We ran r2SCAN on Cu on In's site in InAl3P4 (space group P-43m) (an ordered alloy) and found that its distance between Cu and its nearest neighbor P in the -1 charge state is 2.32 Å, its distance of the Cu atom from the lattice site, charge -1 is 0.01 Å, its distance between Cu and its nearest neighbor P in the -2 charge state is 2.31 Å and its distance of the Cu atom from the lattice site, charge -2 is 0.01 Å.
We ran r2SCAN on Cu replacing Ga in GaAl$_3$P$_4$ (space group P$\bar{4}$3m, cubic) (ordered alloy) and found that its distance between Cu and its nearest neighbor P in the -2 charge state is 2.30 Å and its distance of the Cu atom from the lattice site, charge -2 is 0.01 Å.